CoPtFe6 in No. 187
functional: PBEsol+DMFT
remark: not the ground state
largest paramagnetic-state d-shell local moment at long times: 2.043 μB
largest instantaneous d-shell magnetic moment: 2.530 μB

Fe3CoS6 in R-3
functional: GGA-PBEsol
magnetic moment: 0.27 μB/atom

Ti3MoN4 in No. 166, +1% biaxial strain in the (0001) plane
functional: LDA
density of states within about 0.2 eV of the Fermi energy: 0.483 states/eV per atom

Cd3Be2Se5 in No. 44
functional: GGA-PBEsol
reciprocal of the direction-averaged inverse hole effective mass: 0.628 m0
Voigt–Reuss–Hill shear modulus: 23.80 GPa
E_VRH: 62.77 GPa
Poisson's ratio from the Hill-averaged bulk and shear moduli: 0.319
polycrystalline longitudinal elastic wave velocity v_l: 4.066 km s⁻¹